* a-GaZnO (Ga:Zn = 5:1), O atom (neighbours Ga at 1.82 Å (which has 4 O), Zn at 1.91 Å (4 O), Ga at 1.92 Å (5 O)), defect-free, quenched sample 4, 1 eV broadening, energy scale calibrated to ZnO's measured peak: r2SCAN with a full core hole (remark: such values missed their lab check; a learned potential made the glass) onset of the O K-edge absorption (where the cross-section reaches 0.25 Mb) 532.68 eV, centroid of the O K-edge absorption (over 528 to 548 eV) 539.16 eV, peak energy of the O K-edge absorption (1st of 5 peaks) 535.1 eV, peak energy of the O K-edge absorption (2nd of 5 peaks) 537.1 eV, peak energy of the O K-edge absorption (3rd of 5 peaks) 539.6 eV, peak energy of the O K-edge absorption (4th of 5 peaks) 541.6 eV
* amorphous multicomponent oxide with In, Ga and Zn cations in a mole ratio of 5:1:3, O atom (neighbours Ga at 1.88 Å (which has 3 O), In at 2.05 Å (5 O), In at 2.18 Å (6 O); 2.96 Å from the defect) at an O vacancy (charge 0; the missing O was bonded to 1 In, 1 Ga and 1 Zn; nearest metals Ga at 1.4 Å, Zn at 1.6 Å, In at 2.1 Å, Zn at 3.3 Å and Zn at 3.4 Å), 1 eV broadening, energy scale calibrated to ZnO's measured peak: LAK with a full core hole on r2SCAN geometries (remark: such values missed their lab check; a learned potential made the glass) onset of the O K-edge absorption (where the cross-section reaches 0.25 Mb) 531.73 eV, centroid of the O K-edge absorption (over 528 to 548 eV) 538.17 eV, peak energy of the O K-edge absorption (1st of 3 peaks) 533.4 eV, peak energy of the O K-edge absorption (2nd of 3 peaks) 536.9 eV, peak energy of the O K-edge absorption (3rd of 3 peaks) 543.7 eV
* a-InGaZnO4 obtained at a quenching rate of 3 K ps⁻¹, O atom (neighbours Ga at 1.89 Å (which has 5 O), Zn at 2.11 Å (5 O), In at 2.13 Å (6 O), In at 2.25 Å (6 O)), defect-free, quenched sample 8, 1 eV broadening, energy scale calibrated to ZnO's measured peak: r2SCAN with half a core hole (remark: such values missed their lab check; a learned potential made the glass) onset of the O K-edge absorption (where the cross-section reaches 0.25 Mb) 532.37 eV, centroid of the O K-edge absorption (over 528 to 548 eV) 538.77 eV, peak energy of the O K-edge absorption (1st of 3 peaks) 535.0 eV, peak energy of the O K-edge absorption (2nd of 3 peaks) 537.7 eV, peak energy of the O K-edge absorption (3rd of 3 peaks) 540.4 eV
* amorphous In-Zn oxide (In:Zn = 2:1), O atom (of a hydroxyl; neighbours Zn at 2.04 Å (which has 4 O), In at 2.21 Å (6 O), In at 2.27 Å (5 O); H at 0.981 Å; 0.98 Å from the defect) at interstitial H (charge +1; as a hydroxyl; nearest metals Zn at 2.4 Å, Zn at 2.5 Å, In at 2.6 Å, In at 2.7 Å and In at 2.9 Å), 1 eV broadening, energy scale calibrated to ZnO's measured peak: r2SCAN with a full core hole (remark: such values missed their lab check; a learned potential made the glass) onset of the O K-edge absorption (where the cross-section reaches 0.25 Mb) 533.80 eV, centroid of the O K-edge absorption (over 528 to 548 eV) 539.09 eV, peak energy of the O K-edge absorption (1st of 2 peaks) 536.4 eV, peak energy of the O K-edge absorption (2nd of 2 peaks) 546.0 eV
* non-crystalline Ga2O3, O atom (of a hydroxyl; neighbours Ga at 1.88 Å (which has 4 O), Ga at 1.96 Å (6 O); H at 0.978 Å; 0.98 Å from the defect) at interstitial H (charge +1; as a hydroxyl; nearest metals Ga at 2.4 Å, Ga at 2.5 Å, Ga at 2.5 Å, Ga at 2.6 Å and Ga at 3.0 Å), 1 eV broadening, energy scale calibrated to ZnO's measured peak: r2SCAN with half a core hole (remark: such values missed their lab check; a learned potential made the glass) onset of the O K-edge absorption (where the cross-section reaches 0.25 Mb) 534.61 eV, centroid of the O K-edge absorption (over 528 to 548 eV) 540.68 eV, peak energy of the O K-edge absorption (1st of 3 peaks) 538.1 eV, peak energy of the O K-edge absorption (2nd of 3 peaks) 540.7 eV, peak energy of the O K-edge absorption (3rd of 3 peaks) 542.2 eV
* a-InZnO (In:Zn = 1:2), O atom (neighbours Zn at 1.96 Å (which has 4 O), Zn at 2.09 Å (4 O), Zn at 2.10 Å (4 O), In at 2.21 Å (5 O); 3.03 Å from the defect) at an O vacancy (charge +2; the missing O was bonded to 4 Zn; nearest metals Zn at 2.0 Å, Zn at 2.4 Å, Zn at 2.8 Å, Zn at 2.8 Å and Zn at 3.1 Å), 1 eV broadening, energy scale calibrated to ZnO's measured peak: r2SCAN with half a core hole (remark: such values missed their lab check; a learned potential made the glass; includes a lasting rearrangement of the glass) onset of the O K-edge absorption (where the cross-section reaches 0.25 Mb) 531.33 eV, centroid of the O K-edge absorption (over 528 to 548 eV) 538.35 eV, peak energy of the O K-edge absorption (1st of 4 peaks) 534.5 eV, peak energy of the O K-edge absorption (2nd of 4 peaks) 536.9 eV, peak energy of the O K-edge absorption (3rd of 4 peaks) 542.4 eV, peak energy of the O K-edge absorption (4th of 4 peaks) 544.7 eV
* a-GaZnO (Ga:Zn = 2:1), mean spectrum of 8 random O atoms, defect-free, quenched sample 8, 1 eV broadening, energy scale calibrated to ZnO's measured peak: r2SCAN with a full core hole (remark: such values missed their lab check; a learned potential made the glass) onset of the O K-edge absorption (where the cross-section reaches 0.25 Mb) 532.61 eV, centroid of the O K-edge absorption (over 528 to 548 eV) 538.77 eV, peak energy of the O K-edge absorption (the only peak) 535.0 eV
* amorphous In-Ga oxide (In:Ga = 2:1), O atom (neighbours Ga at 1.85 Å (which has 4 O), In at 2.08 Å (4 O), In at 2.16 Å (6 O)), defect-free, quenched sample 6, 1 eV broadening, energy scale calibrated to ZnO's measured peak: r2SCAN with half a core hole (remark: such values missed their lab check; a learned potential made the glass) onset of the O K-edge absorption (where the cross-section reaches 0.25 Mb) 531.84 eV, centroid of the O K-edge absorption (over 528 to 548 eV) 538.46 eV, peak energy of the O K-edge absorption (1st of 2 peaks) 536.4 eV, peak energy of the O K-edge absorption (2nd of 2 peaks) 538.4 eV